We ran r2SCAN-D4//ωB97X-D3(BJ) on the gas-phase formation of Hf(CH3)I3 and In(CH3)2I from HfI4 and In(CH3)3 via ligand exchange (remark: not checked against measurements) and found that its Δ_rH(298 K) is -15.4 kJ/mol.
When Zr at the Σ19 (116)[1-10] STGB in bcc Mo (one segregated atom for every 0.61 nm² of boundary) is calculated with r2SCAN meta-GGA (remark: only its sign was checked against measurements), the Rice-Wang change in work of separation per solute atom, solute left in its as-cleaved position (negative if embrittling) is 0.67 eV and the ΔW_sep per unit area, no solute redistribution after cleavage is 0.18 J/m².
When Cl/diamond(100), coverage 19.8 Cl nm⁻², adsorbed on the clean 2×1 reconstruction with symmetric dimers (periodic surface cell, 1.01 nm² in area) is calculated with rev-vdW-DF2//r2SCAN+rVV10 (remark: a rebuilt layer, which a real surface needn't reach; r2SCAN+rVV10 missed its lab check on level shifts; r2SCAN+rVV10's magnetism here may be an artefact), the change in vacuum level on surface modification, aligned to the potential in the slab interior is -0.01 eV.
We ran r2SCAN meta-GGA on V_As near the HfO2/GaAs(001) interface (Ga-terminated GaAs) (d = 4.7 Å from interface 1 on the GaAs side, upper GaAs (001) face with cation termination contacting HfO2, 4×Ga coordination) (remark: one site in one model; shallow levels aren't counted; the defect moves or rebonds away from this site) and found that its thermodynamically stable charge state for E_F at the GaAs valence band maximum is 1 e and its lowest-energy charge state with the Fermi level at the GaAs CBM is -3 e.
When an O atom (bonded to 2 In, 1 Ga and 1 Zn at 1.90 to 2.26 Å) in a-In–Ga–Zn–O with cation ratio In:Ga:Zn = 3:2:1 (pristine, quenched model 8) is calculated with r2SCAN with semicore states (remark: such values missed their lab check; a learned potential made the glass), the oxygen-17 quadrupolar coupling C_Q is 1.69 MHz.
We ran rev-vdW-DF2 on the reaction Al(N(CH3)2)2Cl* → Al(N(CH3)2)Cl* + N(CH3)2* on Al-terminated D023-ZrAl3(110) (remark: this method puts whole depositions too far uphill) and found that its reaction energy relative to isolated adsorbed species, without coadsorbate interactions is -0.31 eV.
We ran transition-state theory on r2SCAN+rVV10 with PBEsol's prefactor on a lone Ti adatom at a B-type step edge on the Ti(0001) surface (remark: this method missed its lab check on barriers; functionals disagree on its spin; only a scale, as the barrier is under 3 kT) and found that its step-edge diffusion hop rate per path along the lower side of the step at 400 °C is 2.3e+11 s⁻¹.
We ran r2SCAN meta-GGA on a Zn atom (bonded to 4 O; 2.67 Å from the defect) at interstitial H (charge +1; as a hydroxyl; nearest metals Zn at 2.5 Å, Zn at 2.6 Å, Zn at 2.6 Å, Zn at 2.7 Å and Zn at 2.9 Å) in amorphous indium-zinc oxide (1:2 In:Zn) (remark: such values missed their lab check; a learned potential made the glass) and found that its ⁶⁷Zn quadrupolar coupling constant C_Q is 19.1 MHz and its quadrupolar asymmetry parameter η_Q is 0.77.
When a Cr(Sn) center in cassiterite (SnO2) (charge +2, spin 1, about C2v symmetry, nucleus: Sn with 6 O at 2.05 to 2.13 Å, 3.16 Å from the atom with the most spin, mean of 2 alike) is calculated with PBEsol on HSE06 geometries (remark: the isotropic part lacks core polarization), the isotropic component of the tin-119 hyperfine tensor is -390 MHz and the A_dip(¹¹⁹Sn) (A∥ = A_iso + 2A_dip) is -7.24 MHz.
We ran harmonic transition-state theory on RPBE//rev-vdW-DF2 on loss of one H atom from adsorbed CH3NH2 to the surface, forming CH3NH* and H*, on Al-terminated Ni2Al3(10-11) and found that its log10 k_fwd (s⁻¹) at 200 °C is 5.5, its log10 k_fwd (s⁻¹) at 300 °C is 6.8, its log10 k_fwd (s⁻¹) at 400 °C is 7.7, its log10 k_b (s⁻¹ per site, unit coverages) at 300 °C is -1.0 and its log10 of the fraction of gas-phase collisions with the surface that lead to reaction at 300 °C is -3.3.
We ran transition-state theory on PBEsol on a H adatom on Hf(0001) (remark: the same calculation in r2SCAN+rVV10 missed its lab check on barriers) and found that its site-to-site jump frequency per path along the easiest direction at 25 °C is 3.8e+08 s⁻¹, its site-to-site jump frequency per path along the easiest direction at 100 °C is 3.2e+09 s⁻¹, its site-to-site jump frequency per path along the easiest direction at 250 °C is 3.8e+10 s⁻¹ and its site-to-site jump frequency per path along the easiest direction at 400 °C is 1.5e+11 s⁻¹.
When (0001) cleavage through a layer of substitutional Ta on Ru sites in Ru in P63/mmc, No. 194 (Ta coverage 5.26 atoms nm⁻² or 1 per 3 primitive 1×1 cells, no net cell charge, cleavage through a 2.13 Å interlayer gap) is calculated with RPBE on rescaled r2SCAN geometries (remark: the same calculation in r2SCAN missed its lab check), the E_seg per Ta atom (bulk → relaxed cleavage surface, negative values weaken cohesion) is -0.21 eV and the relative change in relaxed work of separation with respect to the pure crystal is -3.6 %.
When the reaction O-Zr(NMe2)3* + H2O → O-Zr(NMe2)2(OH)* + HNMe2 (co-reactant's ligand exchange; following O-H* + Zr(NMe2)4 → O-Zr(NMe2)3* + HNMe2; the grafted Zr is bonded to two O and one OH of the surface) on amorphous Ta2O5 with 4.7 OH per nm² (1.27 nm² cell) is calculated with RPBE//r2SCAN+rVV10 (remark: not checked against measurements; one patch of a glass that a learned potential made; the reference surface relaxed to a lower form; the starting fragment isn't quite the equation's), the adsorption energy before reaction (negative if bound) is -0.46 eV and the reaction energy at the most stable site found, from separated reactants to separated products is -1.01 eV.
We ran r2SCAN meta-GGA on the R3m phase of InGaZnO4 with antimony impurities occupying 6.25% of the gallium lattice sites (7.7×10²⁰ per cm³) (Ga/Zn layer-ordered crystal, charge-neutral dopants repeated periodically, cell at the pristine-host r2SCAN lattice, dopant site 3m, spin-orbit omitted) (remark: not checked against measurements; another form is close in energy, and other methods may prefer it; the conduction band edge is ill-defined) and found that its doping-induced shift of the lowest level of the split conduction band edge is -0.542 eV, its unfolded spectral weight of the lowest component of the split conduction band minimum is 65 %, its shift of the second-lowest split CBM level upon doping is 0.696 eV and its spectral weight of the second-lowest level of the split conduction band edge is 34 %.
We ran r2SCAN ΔSCF on a metal with a share of the trapped electrons at an O vacancy holding one H (charge -1; with two electrons trapped on metals) in amorphous Ga-Zn oxide (Ga:Zn = 1:1) (remark: not checked against measurements; a learned potential made the glass; some sites may ionize in a larger cell; some sites aren't minima in HSE06; some sites include a lasting rearrangement of the glass) and found that its 1σ scatter in ΔE_B(Zn 2p) over 23 sites where the atom is Zn is 0.34 eV.
When the etch step (*Si)2SiBr2 → the surface without it + SiBr2(g) (SiBr2 leaving; once the site has reacted with 1 Br2) on Br-terminated Si(100)-(2×1), one Br per dimer atom (periodic surface cell, 1.18 nm² in area) is calculated with RPBE//r2SCAN+rVV10 (remark: r2SCAN+rVV10 missed its lab check on desorption; includes the strain of a crowded layer; one ligand starts as a bridge to another atom; other bonds change too), the ΔE_des of the gaseous product is -0.20 eV.
When Ti on Hf's site next to a vacancy of O in HfSiO4 in I41/amd (in its lowest form at each charge) is calculated with HSE06 hybrid DFT (remark: not checked against measurements), the V_rel (q = 0) is -9.9 Å³, the biaxial strain coefficient of the formation energy, (001) plane, tensile strain positive, charge state q = 0 is 174 meV/%, the strain derivative of the defect formation energy for uniaxial stress along [100] (tensile strain positive), charge state 0, minimum over defect orientations is 74 meV/% and the dE_f/dε for uniaxial stress ∥ [100] (ε > 0 in tension, q = 0, max. over orientations) is 91 meV/%.
We ran r2SCAN on HSE06 geometries on Ca on Hf's site next to a vacancy of O in monoclinic HfO2 in P21/c (charge -1, spin 1/2, on the O site with 3 Hf at a mean 2.08 Å, about C1 symmetry, nucleus: O with 4 Hf at 2.08 to 2.25 Å, 4.92 Å from the atom with the most spin) and found that its local spin population from Voronoi analysis is 0.010 electrons.
We ran r2SCAN ΔSCF on an In atom (neighbours O at 2.07, 2.09, 2.15, 2.17 and 2.24 Å; nearest metal Ga at 3.14 Å; 3.64 Å from the defect) at an O vacancy (charge +2; the missing O was bonded to 2 Ga and 1 Zn; nearest metals Ga at 1.8 Å, Zn at 1.9 Å, Ga at 2.7 Å, Ga at 2.7 Å and Ga at 3.4 Å) in amorphous In-Ga-Zn oxide (In:Ga:Zn = 2:1:1) (remark: not checked against measurements; a learned potential made the glass; without the cell's charged background, about 0.2 eV higher per unit of positive charge) and found that its In 3d binding energy relative to the average for indium in the defect-free film is 0.15 eV.
When RuSi in Pm-3m (in shear on (112) along [11-1], other stresses relaxed) is calculated with DFT (PBEsol) (remark: past the first instability in r2SCAN), the shear component of the Cauchy stress at an imposed shear strain of 14% is 16.2 GPa, the shear component of the Cauchy stress at an imposed shear strain of 17.5% is 18.2 GPa, the shear component of the Cauchy stress at an imposed shear strain of 21% is 19.2 GPa, the shear component of the Cauchy stress at an imposed shear strain of 24.5% is 19.7 GPa, the shear component of the Cauchy stress at an imposed shear strain of 28% is 19.5 GPa and the shear component of the Cauchy stress at an imposed shear strain of 31.5% is 19.0 GPa.
When Zr on Al's site in alpha-Al2O3 in R-3c (net spin 1 μB at charge 0 and 2 μB at charge -1) is calculated with DD-r2SCAN (remark: such barriers missed their lab check, and real ones can be far lower), the classical electron trapping barrier from configuration-coordinate potential energy curves, defect charge 0 before capture is 0.06 eV and the activation barrier for capture of an electron at charge 0, Marcus model is 0.06 eV.
When CH3NC(CH2)NCH2(ads) → CH3NC(CH2)N(ads) + CH2(ads) on Al/Cu-terminated θ CuAl2(101) is calculated with harmonic transition-state theory on RPBE//rev-vdW-DF2, the log10 k_fwd (s⁻¹) at 200 °C is 1.1, the log10 k_fwd (s⁻¹) at 300 °C is 3.3 and the log10 k_fwd (s⁻¹) at 400 °C is 4.9.
When a nearest-neighbor Ge(Al)–S(N) pair in wurtzite AlN (ground-state structure at each charge state q) is calculated with HSE06 hybrid DFT (remark: the pair may not be bound; not checked against measurements), the transition level (+2/0) above E_v is 3.87 eV, the pressure coefficient of ε(+2/0) − E_V is 14 meV/GPa and the pressure coefficient of the (+2/0) transition level relative to the conduction band, as depth below the CBM is 30 meV/GPa.
We ran ωB97M-V//ωB97X-D3(BJ) on the ZrClF3···TiCl3F product complex formed by gas-phase ligand exchange between ZrF4 and TiCl4 (2S+1 = 1) (remark: not checked against measurements) and found that its enthalpy change from the free reactants at 298 K is -53.7 kJ/mol.